DFT results

Crystal  System  Theory  Remark  Result
surface reaction CHC(O)CHC(O)O(ads) + O(ads) → CC(O)CHC(O)O(ads) + OH(ads) on Rh(100)  -  RPBE//rev-vdW-DF2  not checked against measurements  reaction energy (each species adsorbed separately) -0.37 eV
fluorinated β-Ga2O3(010) with 11.6 F/nm²  ligand transfer F* + TiCl4 → Cl* + TiFCl3, which hands Cl to a top Ga atom (originally bonded to 3 F and 2 O; already with 2 Cl in place of as many F), A = 1.37 nm² per surface cell  rev-vdW-DF2//r2SCAN+rVV10  not checked against measurements; the ligand ends on another atom; the surface is metastable, as it has a lower form  reaction energy (from the separated reactants to the separated products) -0.54 eV
β-PbF2(111)  ligand transfer F* + SiHCl(CH3)2 → Cl* + SiHF(CH3)2, which hands Cl to a top Pb atom (originally bonded to 7 F), 1.35 nm² cell  ωB97M-V//r2SCAN+rVV10  not checked against measurements; may include a rearrangement of the surface; other bonds change too  reaction energy (from the separated reactants to the separated products) -0.82 eV; desorption energy of the gaseous product 0.42 eV
bare β-Si3N4(0001) slab  etch step *NH2 + *NH → *N + NH3(g) (NH3 forming from NH2 and a neighbouring NH; once the site has reacted with 3 HBr), 1.50 nm² slab model  RPBE//r2SCAN+rVV10  not checked against measurements; the initial surface may have a lower form; the surface is metastable, as it has a lower form  reaction energy (to the separated products) 0.83 eV; reaction energy (to the adsorbed products, before desorption) -0.26 eV
loss of one H atom from adsorbed NH3 to the Ir(111) surface, leaving NH2* and H*, at a CH2CHCH2 precoverage of 1.9 per nm²  lateral cell area: 1.03 nm²  RPBE//rev-vdW-DF2  not checked against measurements  reaction energy (each species adsorbed separately) 0.37 eV
α-cristobalite SiO2(101) slab terminated by 4.9 single Si–OH groups per nm² of surface  etch step (*NH)2(*O)SiF + HF(g) + NH3(g) → (*NH)2SiF2 + *OH + NH3(g) (HF breaking the Si-O back bond, with NH3 as the proton's relay; NH in place of two of the site's O neighbours), 1.63 nm² slab model  RPBE//r2SCAN+rVV10  not checked against measurements  reaction energy (from the separated reactants to the separated products) 0.21 eV; reaction energy (from the separated reactants to the separated products, at the best site found) 0.09 eV
glassy AlN  reaction Al-N + CH3OH → Al-OCH3 + H-N of one molecule with one Al-N bond, single representative site, r(Al–N) = 1.89 Å, 4 N on the attacked Al, 4 Al on the leaving N, angles to the bond 100°/121°/122°  rev-vdW-DF2 on r2SCAN+rVV10 geometries  the same calculation in r2SCAN+rVV10 missed its lab check on reaction energies; a learned potential made the glass; other bonds change too; the search is unsure in glasses with a metal; the molecule falls apart with no barrier; the attacked bond doesn't fully break  reaction energy (from the free gas and the empty glass, negative if favourable) 5.17 eV
dissociation of Al(Me-amd)(C2H5)* into Al(Me-amd)* and C2H5* on Al/Ru-terminated RuAl(110)  Me-amd: N,N'-dimethylacetamidinate  r2SCAN+rVV10//rev-vdW-DF2  this method puts whole depositions too far uphill; the slab's lower magnetic state isn't used  reaction energy (each species adsorbed separately) -0.25 eV
the reaction Al(CH3CH(CH2)CH3)F* → Al(CH3CH(CH2)CH3)* + F* on Al-terminated NiAl(100)  -  rev-vdW-DF2  this method puts whole depositions too far uphill  reaction energy (each species adsorbed separately) -0.38 eV
reaction Zr(CH3CH(CH2)CH3)F3* + H* → ZrF3* + CH3CH(CH3)CH3* on Al-terminated D023-ZrAl3(110)  -  rev-vdW-DF2  this method puts whole depositions too far uphill  reaction energy (each species adsorbed separately) 0.32 eV
surface dissociation step Hf(NH2)I* + * → Hf(NH2)* + I* on Hf/N-terminated HfN(100)  -  r2SCAN+rVV10//rev-vdW-DF2  this method puts whole depositions too far uphill  reaction energy (each species adsorbed separately) 0.79 eV
surface dissociation step COH* + * → CO* + H* on Si/Ti-terminated Ti5Si3(0001)  -  rev-vdW-DF2  not checked against measurements; the program warned about an electronic state  reaction energy (each species adsorbed separately) -2.07 eV
otherwise clean (10-10)-oriented GaN surface  reaction N2H4(g) + H* → N2H3* + H2(g) (exchange with a surface group; the molecule's H atom bonds to the surface group's H atom, and the rest of the molecule stays on the surface) at a surface Ga atom, lateral cell area of 1.32 nm²  rev-vdW-DF2//r2SCAN+rVV10  not checked against measurements  reaction energy (from the separated reactants to the separated products) -0.50 eV; reaction energy (from the separated reactants to the separated products, at the best site found) -1.13 eV; reaction energy (from the separated reactants to the adsorbed products, before desorption) -0.64 eV; desorption energy of the gaseous product 0.14 eV
Si3H8_ads + Br_ads → SiH3SiH2SiH2_ads + HBr_ads on the Si termination of hexagonal MoSi2(10-11)  -  RPBE//rev-vdW-DF2  not checked against measurements; the surface itself rearranges; a bond is so stretched that an adsorbate may be little more than its pieces  reaction energy (each species adsorbed separately) 0.57 eV
fluorinated (10-10) facet of wurtzite-phase ZnO carrying 11.9 F per square nanometre  ligand transfer F* + B(NMe2)3 → NMe2* + BF(NMe2)2, which hands NMe2 to a top Zn atom (originally bonded to 4 F and 1 O), A = 1.34 nm² per surface cell  rev-vdW-DF2//r2SCAN+rVV10  not checked against measurements; the surface is metastable, as it has a lower form  reaction energy (from the separated reactants to the separated products, in the surface's lowest form found) -0.63 eV
reaction Al(CH3)3* → Al(CH3)2* + CH3* on Al-terminated γ-TiAl(110) precovered with 17.5 F per nm²  lateral cell area: 1.37 nm²  RPBE//rev-vdW-DF2  this method puts whole depositions too far uphill; the surface itself rearranges; an adsorbed state may be short-lived; the layer rearranges into a lower form than its reference; the layer has a lower arrangement that the search missed; the search may have missed a lower arrangement of the layer; may include a further rebuilding of the surface  reaction energy (each species adsorbed separately) -1.27 eV
the reaction N(CH3)3* → CH3N(CH2)CH3* + H* on Al-terminated Ni2Al3(10-11)  -  r2SCAN+rVV10//rev-vdW-DF2  not checked against measurements  reaction energy (each species adsorbed separately) -0.63 eV
step cyclo[CH(SiI2)CHCHCHCH]* → (C5H5)* + SiI2* on Ni/Si-terminated NiSi(010) (axes b < a < c)  -  rev-vdW-DF2  not checked against measurements; a bond is so stretched that an adsorbate may be little more than its pieces  reaction energy (each species adsorbed separately) -0.24 eV
glassy In2O3  reaction In-O + H2 → In-H + H-O of one molecule with one In-O bond, single representative site, r(In–O) = 2.11 Å, 5 O on the attacked In, 4 In on the leaving O, angles to the bond 99°/117°/126°  r2SCAN+rVV10  this method missed its lab check on reaction energies; a learned potential made the glass; other bonds change too; the search is unsure in glasses with a metal; reducing the cations instead may be far more favourable  reaction energy (from the free gas and the empty glass, negative if favourable) 1.42 eV
the reaction HF* → F* + H* on Co/Si-terminated CoSi2(110)  -  RPBE//rev-vdW-DF2  not checked against measurements  reaction energy (each species adsorbed separately) -1.02 eV
the reaction SiH2I2* → SiH2I* + I* on Si-terminated IrSi(011) (axes b < a < c) precovered with 2.5 CH2CHCH2 per nm²  1.57 nm² cell  RPBE//rev-vdW-DF2  not checked against measurements; it may split as it lands  reaction energy (each species adsorbed separately) -0.81 eV
clean InN (10-10) facet  reaction Si2H6(g) → SiH3* + SiH3* (dissociative adsorption; SiH3 goes to the N atom and SiH3 to the In atom) at two bonded surface atoms (bare In and bare N), lateral cell area of 1.61 nm²  HSE06-D3(BJ)//r2SCAN+rVV10  not checked against measurements  reaction energy (from the separated reactants to the product) -3.37 eV
glassy ZnSnO3  reaction Zn-O + H2O → Zn-OH + H-O of one molecule with one Zn-O bond, at one 1.98 Å bond picked for a low product, with the attacked Zn bonded to 5 O, and the leaving O to 2 Zn and 2 Sn at angles of 94°, 102° and 108° to the bond  r2SCAN+rVV10  this method missed its lab check on reaction energies; a learned potential made the glass; other bonds change too; the search is unsure in glasses with a metal; the attacked bond doesn't fully break  reaction energy (from the free gas and the empty glass, negative if favourable) -0.42 eV
elementary step N2H4* ⟶ NH2NH* + H* on a Ru(0001) surface precovered with 1,5-cyclooctadiene at 1.3 nm⁻²  1.59 nm² cell, cod: 1,5-cyclooctadiene  optB88-vdW//rev-vdW-DF2  not checked against measurements  reaction energy (each species adsorbed separately) -0.84 eV